Relaxed structures from a DFT study of interstitial H near the interface of Al2O3 on 4H-SiC(0001)

They can include metastable forms and reference structures, such as a clean host or a free molecule. Learned potentials proposed many of the starting structures, and made any amorphous part.

A periodic cell (Al50C75H5O81Si75, charge +1), relaxed in HSE06:
286
Lattice="11.0974 0 0 -0.4268 11.0892 0 0.2194 0.2714 24.2736" pbc="T T T"
C 0.442 8.297 0.141
C 7.32 3.785 0.226
C 4.287 4.536 0.225
C 6.457 6.727 0.211
C 8.67 8.996 0.219
C 5.581 9.724 0.215
C 0.057 0.198 0.3
C 8.175 0.94 0.335
C 5.166 1.607 0.342
C 10.321 3.163 0.299
C 3.44 7.655 0.332
C 2.588 10.602 0.332
C 2.205 2.438 0.407
C 1.282 5.335 0.386
C 9.454 6.051 0.413
Si 4.732 6.288 0.808
Si 6.885 8.483 0.786
Si 6.446 0.345 0.881
Si 0.463 1.921 0.924
Si 5.608 3.353 0.879
Si 7.722 5.519 0.881
Si 1.701 7.114 0.859
Si 0.865 9.997 0.861
Si 9.036 10.753 0.876
Si 3.48 1.185 1.029
Si 8.627 2.656 0.988
Si 2.632 4.149 1.014
Si 9.913 7.779 0.955
Si 3.92 9.332 0.969
Si 10.707 4.837 1.088
C 4.731 6.314 2.731
C 6.906 8.513 2.712
C 6.463 0.381 2.777
C 0.489 1.88 2.808
C 8.605 2.621 2.841
C 5.603 3.349 2.779
C 7.731 5.546 2.781
C 1.755 7.06 2.769
C 9.885 7.785 2.819
C 3.894 9.306 2.828
C 0.908 10.004 2.764
C 9.018 10.743 2.766
C 3.474 1.151 2.865
C 2.614 4.114 2.864
C 10.717 4.828 2.912
Si 1.756 0.633 3.434
Si 9.878 1.373 3.436
Si 6.883 2.111 3.417
Si 6.019 5.08 3.403
Si 3.043 5.845 3.429
Si 8.162 7.279 3.4
Si 5.187 8.033 3.378
Si 2.186 8.777 3.421
Si 10.302 9.513 3.42
Si 7.315 10.232 3.393
Si 3.907 2.88 3.461
Si 0.912 3.592 3.481
Si 9 4.339 3.482
Si 0.067 6.566 3.464
Si 4.339 11.001 3.46
C 1.764 0.62 5.318
C 9.875 1.363 5.321
C 6.883 2.1 5.308
C 3.905 2.853 5.338
C 6.027 5.068 5.299
C 3.046 5.817 5.32
C 0.065 6.545 5.34
C 8.166 7.278 5.297
C 5.184 8.019 5.282
C 2.192 8.758 5.313
C 10.304 9.503 5.307
C 7.317 10.228 5.289
C 4.331 10.981 5.332
C 0.915 3.578 5.352
C 9.012 4.324 5.352
Si 6.468 0.37 5.931
Si 3.473 1.119 5.94
Si 8.586 2.591 5.945
Si 5.616 3.343 5.938
Si 7.732 5.559 5.942
Si 4.756 6.3 5.933
Si 9.872 7.775 5.933
Si 6.886 8.506 5.924
Si 3.905 9.247 5.933
Si 0.913 9.983 5.939
Si 9.02 10.724 5.931
Si 0.488 1.847 5.95
Si 2.624 4.085 5.952
Si 10.729 4.815 5.959
Si 1.769 7.036 5.957
C 6.463 0.355 7.809
C 3.475 1.104 7.816
C 0.493 1.833 7.828
C 8.586 2.578 7.828
C 5.624 3.332 7.82
C 2.627 4.066 7.835
C 10.73 4.797 7.835
C 7.744 5.549 7.821
C 4.758 6.285 7.819
C 1.768 7.011 7.84
C 9.875 7.763 7.811
C 6.883 8.495 7.81
C 3.903 9.235 7.824
C 0.919 9.964 7.819
C 9.022 10.713 7.812
Si 11.165 0.099 8.442
Si 8.16 0.843 8.44
Si 5.19 1.597 8.422
Si 2.204 2.333 8.447
Si 10.3 3.061 8.439
Si 4.341 4.557 8.447
Si 8.588 8.984 8.442
Si 2.622 10.468 8.45
Si 7.326 3.834 8.465
Si 1.337 5.282 8.471
Si 9.451 6.041 8.454
Si 6.467 6.77 8.46
Si 3.477 7.509 8.459
Si 0.483 8.24 8.456
Si 5.613 9.722 8.462
C 8.146 0.82 10.331
C 5.192 1.594 10.29
C 2.213 2.321 10.348
C 10.291 3.029 10.312
C 4.346 4.535 10.341
C 9.467 6.038 10.327
C 6.471 6.752 10.339
C 0.49 8.218 10.349
C 8.585 8.974 10.316
C 2.623 10.465 10.349
C 10.745 11.161 10.328
C 7.341 3.834 10.383
C 1.332 5.247 10.378
C 3.469 7.495 10.353
C 5.609 9.711 10.371
Si 3.5 1.099 10.931
Si 0.491 1.807 10.899
Si 8.586 2.536 10.886
Si 5.637 3.305 10.919
Si 2.64 4.041 10.927
Si 4.772 6.269 10.947
Si 1.76 6.97 10.948
Si 3.901 9.219 10.948
Si 9.019 10.683 10.902
Si 6.434 0.353 10.959
Si 10.689 4.758 10.962
Si 7.785 5.583 11.029
Si 9.867 7.758 10.953
Si 6.888 8.464 11.002
Si 0.927 9.931 10.965
H 0.519 1.764 12.377
H 4.738 6.237 12.438
O 10.534 4.629 12.544
O 9.1 10.708 12.542
O 6.253 0.469 12.612
O 3.64 1.167 12.608
O 8.497 2.413 12.552
O 5.632 3.172 12.592
O 2.801 4.002 12.605
O 1.82 6.917 12.601
O 9.751 7.895 12.607
O 6.923 8.327 12.6
O 3.819 9.324 12.595
O 0.938 9.744 12.62
O 7.951 5.741 12.654
Al 4.059 2.845 13.502
Al 8.082 7.384 13.537
Al 4.305 10.893 13.487
Al 2.052 8.455 13.628
Al 6.921 2.202 13.653
Al 9.363 3.959 13.669
Al 10.121 9.378 13.687
Al 9.583 0.963 13.778
Al 2.581 5.313 13.917
O 10.345 2.52 14.194
O 7.718 3.649 14.53
O 10.43 11.013 14.487
O 7.984 0.942 14.61
O 5.087 1.764 14.586
O 8.696 8.808 14.638
O 2.768 10.039 14.606
O 3.942 4.265 14.699
O 2.924 6.969 14.662
O 0.504 8.743 14.738
Al 1.074 10.846 14.809
O 1.996 1.473 14.935
O 1.281 4.415 14.923
Al 0.739 2.653 15.083
O 9.724 5.083 15.091
O 5.228 10.368 15.108
O 7.623 6.716 15.225
Al 7.884 5.005 15.666
Al 6.735 11.09 15.797
Al 0.14 5.376 15.892
Al 3.899 9.472 15.977
Al 4.766 1.244 16.232
Al 8.163 8.222 16.22
Al 4.436 4.253 16.371
Al 2.86 7.028 16.404
O 0.986 6.772 16.514
Al 0.378 8.493 16.556
O 0.648 10.479 16.627
O 11.034 2.23 16.712
O 6.209 4.266 16.66
O 4.556 7.897 16.742
O 2.332 8.719 16.799
O 6.415 1.3 16.901
O 7.429 9.904 16.91
O 3.604 10.928 17.03
O 4.024 2.636 17.09
O 9.719 8.278 17.146
O 3.247 5.397 17.18
O 8.705 4.788 17.338
Al 0.457 0.787 17.529
O 0.288 4.612 17.532
Al 6.895 2.902 17.645
Al 10.02 3.446 17.72
O 7.221 7.261 17.697
Al 2.075 10.258 17.763
O 8.554 2.389 18.041
Al 5.58 7.707 18.16
Al 1.847 5.019 18.277
O 2.028 0.855 18.372
Al 8.403 6.141 18.404
Al 3.276 2.047 18.564
O 0.537 8.801 18.635
Al 7.19 10.084 18.686
O 5.557 9.4 18.886
O 10.176 11.225 18.871
Al 9.888 8.52 19.003
O 2.302 3.445 19.129
O 5.929 3.477 19.215
O 2.838 9.564 19.213
O 10.563 2.749 19.328
Al 9.342 1.376 19.358
O 9.752 6.755 19.355
O 4.588 1.113 19.509
O 1.767 6.297 19.503
O 5.08 6.516 19.483
O 8.179 8.95 19.52
O 7.751 0.491 19.631
Al 1.819 8.104 19.578
Al 4.303 10.387 19.646
O 7.814 5.382 19.87
Al 6.135 5.096 19.991
Al 0.956 2.899 20.198
Al 5.598 2.27 20.469
Al 10.863 10.949 20.725
O 10.077 9.252 20.819
O 1.486 1.406 21.045
Al 9.319 6.065 20.973
O 9.795 0.853 21.108
Al 4.197 6.934 21.075
O 2.671 7.907 21.123
O 0.713 4.254 21.242
O 7.099 2.294 21.393
Al 1.504 5.913 21.444
Al 8.374 8.945 21.388
O 4.298 10.162 21.387
Al 8.075 0.689 21.586
O 4.284 2.68 21.589
O 3.302 5.502 21.631
O 11.018 6.9 21.637
O 1.043 9.871 21.648
O 5.877 5.1 21.777
O 8.168 7.178 21.768
O 5.566 7.779 21.82
O 7.072 10.103 21.852
O 9.27 4.491 22.006
Al 2.877 1.597 22.188
Al 2.729 9.526 22.151
Al -0.116 8.597 22.434
Al 4.159 4.274 22.597
Al 6.675 6.612 22.563
Al 5.488 9.456 22.571
Al 7.968 3.339 22.678
Al 10.903 4.239 22.802
O 9.296 9.188 23.07
O 2.767 11.165 23.119
O 8.377 1.555 23.19
O 2.568 2.951 23.24
O 1.164 5.402 23.262
O 3.692 8.502 23.259
H 0.246 0.505 23.478
H 5.351 1.836 23.523
H 9.733 6.338 23.598

A periodic cell (Al50C75H5O81Si75, charge -1), relaxed in HSE06:
286
Lattice="11.0974 0 0 -0.4268 11.0892 0 0.2194 0.2714 24.2736" pbc="T T T"
C 8.167 0.837 0.138
C 10.333 3.168 0.247
C 7.313 3.792 0.237
C 4.282 4.523 0.176
C 6.455 6.733 0.169
C 0.43 8.288 0.166
C 8.662 8.988 0.231
C 5.564 9.701 0.22
C 0.046 0.194 0.311
C 5.172 1.598 0.343
C 3.432 7.644 0.328
C 2.587 10.598 0.329
C 2.222 2.436 0.367
C 1.291 5.341 0.393
C 9.452 6.051 0.419
Si 6.472 0.328 0.82
Si 8.611 2.579 0.799
Si 4.728 6.28 0.758
Si 6.874 8.48 0.772
Si 0.467 1.927 0.877
Si 5.602 3.349 0.857
Si 7.715 5.523 0.868
Si 1.696 7.116 0.862
Si 0.861 9.995 0.852
Si 9.006 10.753 0.856
Si 3.488 1.178 1.015
Si 2.638 4.151 0.996
Si 9.909 7.777 0.959
Si 3.908 9.323 0.96
Si 10.707 4.827 1.069
C 6.467 0.379 2.742
C 8.603 2.592 2.731
C 4.731 6.313 2.705
C 6.904 8.51 2.707
C 0.497 1.887 2.778
C 5.6 3.354 2.764
C 7.726 5.552 2.769
C 1.754 7.063 2.775
C 9.882 7.787 2.825
C 3.89 9.306 2.827
C 0.91 10.008 2.762
C 9.021 10.739 2.756
C 3.474 1.155 2.856
C 2.618 4.113 2.85
C 10.717 4.826 2.897
Si 1.756 0.639 3.417
Si 9.874 1.377 3.39
Si 6.893 2.109 3.367
Si 3.911 2.882 3.447
Si 8.992 4.315 3.422
Si 6.015 5.083 3.382
Si 3.044 5.848 3.413
Si 8.16 7.281 3.391
Si 5.184 8.035 3.361
Si 2.185 8.783 3.417
Si 10.301 9.518 3.409
Si 7.315 10.236 3.371
Si 4.345 11.005 3.436
Si 0.913 3.593 3.46
Si 0.064 6.566 3.454
C 1.763 0.633 5.307
C 9.876 1.378 5.293
C 6.887 2.114 5.276
C 3.905 2.865 5.33
C 0.917 3.589 5.338
C 9.009 4.325 5.312
C 6.024 5.081 5.285
C 3.046 5.827 5.31
C 0.064 6.555 5.333
C 8.165 7.287 5.289
C 5.182 8.029 5.273
C 2.189 8.77 5.312
C 10.304 9.514 5.3
C 7.316 10.24 5.275
C 4.333 10.995 5.317
Si 6.47 0.387 5.909
Si 3.472 1.131 5.928
Si 0.486 1.86 5.934
Si 8.586 2.602 5.919
Si 5.619 3.355 5.918
Si 2.624 4.098 5.943
Si 10.725 4.824 5.939
Si 7.734 5.566 5.919
Si 4.754 6.312 5.923
Si 9.87 7.787 5.922
Si 6.886 8.519 5.909
Si 3.905 9.262 5.921
Si 0.912 9.998 5.931
Si 9.02 10.739 5.912
Si 1.768 7.048 5.95
C 6.465 0.383 7.79
C 3.473 1.126 7.81
C 0.493 1.854 7.818
C 8.587 2.601 7.808
C 5.623 3.354 7.807
C 2.625 4.089 7.83
C 10.729 4.819 7.823
C 7.746 5.566 7.804
C 4.755 6.306 7.813
C 1.768 7.035 7.838
C 9.873 7.783 7.801
C 6.884 8.517 7.795
C 3.904 9.261 7.816
C 0.917 9.987 7.811
C 9.023 10.735 7.799
Si 11.164 0.121 8.44
Si 8.163 0.868 8.424
Si 5.189 1.621 8.412
Si 2.203 2.359 8.445
Si 10.3 3.084 8.427
Si 4.339 4.579 8.445
Si 9.45 6.064 8.447
Si 6.467 6.792 8.444
Si 8.588 9.007 8.433
Si 5.618 9.75 8.444
Si 7.325 3.855 8.453
Si 1.337 5.307 8.472
Si 3.479 7.539 8.46
Si 0.477 8.266 8.45
Si 2.617 10.49 8.451
C 8.154 0.857 10.314
C 5.189 1.626 10.28
C 10.294 3.063 10.3
C 4.343 4.567 10.346
C 9.464 6.068 10.324
C 6.47 6.783 10.319
C 0.476 8.253 10.335
C 8.584 9.005 10.309
C 5.624 9.753 10.34
C 10.745 11.19 10.329
C 2.211 2.359 10.351
C 7.338 3.862 10.373
C 1.335 5.287 10.386
C 3.474 7.543 10.357
C 2.613 10.496 10.351
Si 6.444 0.393 10.942
Si 3.497 1.13 10.929
Si 0.489 1.838 10.898
Si 8.591 2.571 10.879
Si 5.635 3.334 10.922
Si 4.772 6.309 10.946
Si 9.017 10.714 10.902
Si 2.638 4.08 10.953
Si 10.688 4.79 10.963
Si 7.778 5.617 11.022
Si 1.755 7.029 10.951
Si 9.859 7.789 10.964
Si 6.884 8.496 10.988
Si 3.922 9.278 10.954
Si 0.919 9.95 10.99
H 0.51 1.803 12.374
H 4.757 6.277 12.433
O 8.51 2.452 12.541
O 10.528 4.645 12.542
O 9.078 10.738 12.54
O 6.288 0.546 12.593
O 3.643 1.21 12.6
O 5.633 3.202 12.598
O 2.81 4.034 12.639
O 7.918 5.782 12.641
O 1.767 7.021 12.582
O 9.721 7.922 12.618
O 6.904 8.351 12.583
O 3.938 9.452 12.57
O 0.896 9.741 12.637
Al 4.069 2.849 13.519
Al 4.353 10.958 13.486
Al 6.948 2.233 13.639
Al 8.028 7.401 13.565
Al 9.389 3.969 13.697
Al 1.899 8.415 13.729
Al 10.06 9.375 13.743
Al 9.58 0.97 13.794
Al 2.579 5.222 14.06
O 10.351 2.517 14.21
O 7.728 3.675 14.528
O 10.4 11.008 14.506
O 7.973 0.967 14.595
O 5.053 1.737 14.586
O 2.691 9.956 14.612
O 2.807 6.9 14.707
O 8.604 8.83 14.654
O 3.957 4.221 14.768
O 0.414 8.729 14.812
Al 1.037 10.834 14.892
O 1.971 1.455 14.968
O 1.262 4.367 15.001
O 9.743 5.096 15.093
O 5.199 10.382 15.079
Al 0.707 2.619 15.172
O 7.608 6.709 15.244
Al 7.904 5.01 15.703
Al 6.707 11.097 15.764
Al 0.127 5.365 15.971
Al 3.878 9.464 15.972
Al 4.735 1.257 16.261
Al 8.08 8.258 16.283
Al 4.458 4.249 16.458
Al 2.876 7.045 16.474
O 0.972 6.766 16.578
O 4.579 7.882 16.599
O 6.233 4.213 16.721
Al 0.349 8.483 16.674
O 0.579 10.51 16.696
O 10.974 2.224 16.767
O 6.404 1.286 16.87
O 2.331 8.746 16.868
O 7.4 9.972 16.905
O 3.557 10.934 17.004
O 4.053 2.641 17.172
O 3.236 5.378 17.214
O 9.665 8.358 17.154
O 8.736 4.841 17.344
Al 0.389 0.815 17.645
O 0.288 4.573 17.586
Al 6.916 2.821 17.687
O 7.157 7.335 17.737
Al 9.999 3.452 17.828
Al 2.03 10.325 17.803
O 8.58 2.366 18.077
Al 5.362 7.646 18.245
O 2 0.96 18.34
Al 1.84 5.006 18.347
Al 8.377 6.214 18.41
O 0.548 8.733 18.607
Al 3.309 2.054 18.668
Al 7.046 10.23 18.664
O 5.485 9.463 18.832
Al 9.876 8.655 19.012
O 10.131 11.296 19.037
O 3.715 7.627 19.118
O 2.311 3.448 19.2
O 6.184 3.269 19.333
O 9.673 6.93 19.354
O 2.571 9.859 19.408
O 4.603 1.064 19.532
O 10.5 2.758 19.466
O 5.479 6.189 19.513
Al 2.007 8.055 19.457
O 8.177 9.25 19.516
O 7.422 0.712 19.605
Al 9.204 1.404 19.569
O 1.586 6.225 19.561
Al 4.208 10.339 19.658
O 8.086 5.234 19.856
Al 6.429 4.876 20.052
Al 0.949 2.927 20.262
Al 5.983 1.899 20.46
Al 4.186 6.882 20.688
O 10.094 9.274 20.834
Al 10.852 10.988 20.853
Al 9.342 6.183 20.959
O 1.497 1.421 21.08
O 9.69 0.818 21.325
O 0.719 4.296 21.278
O 2.378 7.822 21.263
Al 1.526 6.037 21.422
Al 8.35 9.1 21.352
O 4.239 10.09 21.389
O 3.426 5.448 21.51
O 4.46 2.558 21.596
O 10.912 6.879 21.728
O 8.115 7.319 21.661
O 5.449 7.72 21.737
O 7.284 2.231 21.79
O 6.388 4.959 21.869
O 0.949 9.98 21.864
O 7.047 10.204 21.966
Al 2.994 1.534 22.133
O 9.247 4.671 22.084
Al 2.646 9.459 22.135
Al 8.24 0.745 22.411
Al 10.953 8.595 22.439
Al 6.674 6.708 22.482
Al 7.688 3.87 22.561
Al 4.009 4.143 22.574
Al 5.42 9.409 22.561
Al 10.884 4.354 22.781
O 9.282 9.23 23.083
O 2.825 11.149 23.133
O 2.638 2.915 23.187
O 1.238 5.426 23.259
O 3.696 8.564 23.293
H 0.256 0.483 23.491
H 5.349 1.857 23.524
H 9.732 6.366 23.605

A periodic cell (Al50C75H5O81Si75, charge -1), relaxed in HSE06:
286
Lattice="11.0974 0 0 -0.4268 11.0892 0 0.2194 0.2714 24.2736" pbc="T T T"
C 8.186 0.823 0.132
C 4.316 4.5 0.145
C 0.471 8.268 0.14
C 6.489 6.739 0.217
C 8.706 8.992 0.204
C 5.573 9.678 0.226
C 0.093 0.184 0.305
C 5.172 1.568 0.327
C 2.205 2.335 0.342
C 10.344 3.151 0.256
C 7.324 3.772 0.257
C 3.46 7.601 0.317
C 1.308 5.313 0.385
C 9.471 6.03 0.422
C 2.61 10.512 0.442
Si 6.479 0.31 0.812
Si 8.623 2.563 0.806
Si 4.754 6.257 0.77
Si 6.903 8.478 0.784
Si 0.47 1.924 0.927
Si 5.612 3.315 0.853
Si 2.651 4.08 0.897
Si 7.736 5.503 0.886
Si 1.725 7.08 0.863
Si 9.935 7.761 0.931
Si 0.876 9.938 0.91
Si 9.017 10.74 0.87
Si 3.496 1.137 1.026
Si 3.939 9.265 1.002
Si 10.724 4.806 1.076
C 6.467 0.354 2.741
C 8.605 2.566 2.742
C 4.74 6.279 2.711
C 6.916 8.493 2.719
C 0.483 1.852 2.809
C 5.6 3.323 2.762
C 2.622 4.066 2.795
C 7.735 5.525 2.783
C 1.76 7.033 2.776
C 9.89 7.765 2.811
C 0.899 9.974 2.798
C 9.023 10.717 2.766
C 3.477 1.122 2.87
C 10.722 4.8 2.903
C 3.902 9.261 2.855
Si 1.757 0.612 3.433
Si 9.866 1.352 3.414
Si 6.892 2.082 3.372
Si 3.909 2.852 3.442
Si 8.998 4.286 3.432
Si 6.022 5.049 3.386
Si 3.046 5.801 3.393
Si 8.17 7.257 3.395
Si 5.196 7.998 3.378
Si 2.189 8.746 3.434
Si 10.293 9.488 3.428
Si 7.314 10.215 3.382
Si 4.348 10.974 3.444
Si 0.922 3.566 3.455
Si 0.066 6.54 3.454
C 1.759 0.603 5.32
C 9.868 1.349 5.311
C 6.883 2.084 5.284
C 3.901 2.838 5.329
C 0.918 3.561 5.337
C 9.008 4.295 5.322
C 6.025 5.049 5.29
C 3.044 5.791 5.3
C 0.06 6.528 5.335
C 8.166 7.259 5.297
C 5.185 7.994 5.286
C 2.188 8.738 5.324
C 10.296 9.485 5.315
C 7.312 10.213 5.286
C 4.332 10.963 5.325
Si 6.465 0.358 5.921
Si 3.471 1.104 5.932
Si 0.481 1.833 5.94
Si 8.579 2.574 5.934
Si 5.614 3.325 5.924
Si 2.622 4.068 5.945
Si 10.723 4.795 5.942
Si 7.732 5.537 5.927
Si 4.751 6.277 5.926
Si 9.868 7.757 5.935
Si 6.885 8.49 5.922
Si 3.905 9.229 5.93
Si 0.907 9.967 5.941
Si 9.013 10.711 5.928
Si 1.766 7.013 5.95
C 6.455 0.351 7.804
C 3.467 1.097 7.812
C 0.483 1.827 7.823
C 8.575 2.572 7.824
C 5.616 3.324 7.813
C 2.617 4.059 7.833
C 10.72 4.79 7.828
C 7.738 5.538 7.814
C 4.748 6.274 7.818
C 1.762 7.001 7.839
C 9.867 7.754 7.813
C 6.877 8.489 7.81
C 3.897 9.227 7.824
C 0.91 9.956 7.821
C 9.014 10.707 7.812
Si 8.15 0.839 8.441
Si 5.181 1.593 8.422
Si 2.194 2.329 8.446
Si 10.29 3.056 8.437
Si 4.331 4.548 8.449
Si 8.582 8.979 8.446
Si 10.729 11.182 8.444
Si 7.314 3.828 8.469
Si 1.327 5.276 8.474
Si 9.442 6.035 8.458
Si 6.459 6.763 8.456
Si 3.469 7.504 8.463
Si 0.474 8.231 8.46
Si 5.605 9.719 8.463
Si 2.613 10.461 8.451
C 8.133 0.825 10.331
C 5.177 1.599 10.288
C 2.198 2.328 10.348
C 10.279 3.036 10.312
C 4.329 4.537 10.346
C 9.452 6.044 10.335
C 6.459 6.757 10.334
C 8.574 8.979 10.321
C 2.609 10.468 10.346
C 10.734 11.163 10.329
C 7.322 3.838 10.393
C 1.316 5.253 10.387
C 3.457 7.502 10.36
C 0.475 8.217 10.35
C 5.597 9.719 10.369
Si 3.484 1.103 10.933
Si 0.477 1.81 10.901
Si 8.574 2.542 10.893
Si 5.615 3.306 10.94
Si 2.623 4.048 10.946
Si 4.76 6.274 10.95
Si 9.007 10.69 10.913
Si 6.417 0.361 10.967
Si 10.67 4.764 10.976
Si 7.769 5.595 11.044
Si 1.747 6.979 10.967
Si 9.853 7.766 10.977
Si 6.873 8.472 11.001
Si 3.889 9.232 10.966
Si 0.916 9.927 10.975
H 0.495 1.776 12.378
H 4.738 6.243 12.439
O 8.493 2.42 12.55
O 9.088 10.729 12.547
O 6.229 0.5 12.612
O 3.609 1.18 12.597
O 5.593 3.177 12.614
O 2.77 4.026 12.623
O 10.502 4.649 12.558
O 1.799 6.941 12.616
O 9.735 7.919 12.63
O 6.899 8.347 12.596
O 3.812 9.358 12.602
O 0.925 9.729 12.618
O 7.92 5.783 12.664
Al 3.994 2.841 13.545
Al 4.276 10.926 13.537
Al 6.918 2.216 13.642
Al 8.041 7.426 13.577
Al 9.366 3.998 13.732
Al 2.016 8.484 13.678
Al 10.098 9.395 13.748
Al 9.577 0.996 13.781
Al 2.547 5.343 13.969
O 10.337 2.551 14.223
O 7.712 3.67 14.525
O 10.421 11.049 14.488
O 7.968 0.961 14.574
O 4.994 1.733 14.601
O 2.746 10.079 14.624
O 3.88 4.271 14.743
O 2.875 7.008 14.692
O 8.647 8.837 14.661
O 0.491 8.814 14.802
O 1.987 1.538 14.888
O 1.229 4.479 14.948
Al 1.057 10.898 14.875
Al 0.735 2.711 15.119
O 5.235 10.335 15.067
O 9.682 5.122 15.159
O 7.569 6.758 15.251
Al 7.784 5.047 15.678
Al 6.7 11.114 15.761
Al 0.109 5.446 15.953
Al 3.914 9.517 16.01
Al 4.744 1.365 16.311
Al 8.083 8.281 16.292
Al 4.401 4.32 16.427
O 6.178 4.3 16.549
O 0.982 6.84 16.532
Al 2.855 7.108 16.455
O 4.556 7.918 16.69
Al 0.369 8.555 16.667
O 0.623 10.594 16.688
O 6.435 1.37 16.792
O 11.106 2.344 16.75
O 2.349 8.824 16.879
O 7.386 9.98 16.91
O 3.62 11.001 17.03
O 9.676 8.388 17.131
O 4.035 2.73 17.214
O 3.195 5.456 17.224
O 8.527 4.725 17.391
Al 7.092 2.949 17.465
Al 0.439 0.906 17.615
O 0.212 4.708 17.595
O 8.689 2.244 17.842
Al 9.999 3.479 17.761
O 7.123 7.359 17.779
Al 2.077 10.429 17.79
O 2.04 1.047 18.342
Al 5.352 7.712 18.294
Al 1.793 5.097 18.362
Al 8.183 6.113 18.497
O 0.524 8.717 18.587
Al 3.318 2.165 18.748
Al 7.07 10.25 18.674
O 5.488 9.535 18.876
O 10.551 0.297 18.956
Al 9.863 8.556 18.974
O 6.412 3.264 19.058
O 2.23 3.526 19.203
O 9.572 6.836 19.317
O 10.377 2.885 19.447
O 3.731 7.812 19.371
O 2.522 9.961 19.417
O 7.44 0.759 19.548
Al 9.176 1.452 19.456
O 5.431 6.13 19.477
Al 1.956 8.163 19.539
O 8.235 9.295 19.532
O 4.605 1.159 19.639
O 1.627 6.32 19.602
Al 4.18 10.403 19.718
O 7.889 5.239 19.998
Al 6.204 4.691 20.127
Al 0.84 3.022 20.235
Al 6.107 2.022 20.277
Al 4.399 6.925 20.703
Al 10.724 11.047 20.709
O 10.212 9.258 20.794
O 1.127 1.481 21.021
O 5.015 3.461 21.049
Al 9.271 6.147 20.967
O 9.592 0.776 21.237
O 0.685 4.375 21.264
Al 1.466 6.093 21.45
O 1.8 8.097 21.4
Al 8.428 9.167 21.373
O 4.189 10.058 21.427
O 3.444 5.765 21.626
O 10.806 6.801 21.746
O 8.183 7.396 21.685
O 5.58 7.807 21.727
O 7.3 2.277 21.761
O 7.053 10.232 21.963
O 0.905 10.379 21.951
O 9.22 4.654 22.106
O 6.366 5.152 22.058
Al 2.634 9.477 22.238
Al -0.008 8.55 22.325
Al 8.213 0.781 22.379
Al 4.503 4.54 22.4
Al 1.908 0.94 22.538
Al 6.784 6.839 22.55
Al 7.669 3.901 22.577
Al 5.443 9.453 22.552
Al 10.872 4.377 22.783
O 9.354 9.286 23.059
O 2.37 2.513 23.162
O 3.703 8.437 23.247
O 1.219 5.441 23.259
O 2.799 11.003 23.266
H 11.148 0.392 23.511
H 5.282 1.826 23.509
H 9.749 6.348 23.607
